Calculated properties

| crystal | symmetry | system | measured | functional | remark | surface energy σ [J/m^2] |
|---|---|---|---|---|---|---|
| zinc-blende InP | F-43m | (110) surface, 22.9 Å film | surface energy 0.86 J/m² ((110) face, fracture surface energy) | GGA-PBE | doubtful: it includes the strain energy of another functional's geometry | 0.58 |
| TiNbGa2 | Pmmm | (110) surface, 4.5 Å film | - | MACE-MPA-0 (machine-learned potential) | - | 1.48 |
| α-ThSi2-type SrSi2 (100) | - | slab thickness = 4.4 Å | - | GGA-PBEsol | - | 0.93 |
| orthorhombic ordered Sc0.5Ga0.5N (010) | #59 | slab thickness = 4.5 Å | - | MACE-MPA-0 (machine-learned potential) | - | 0.86 |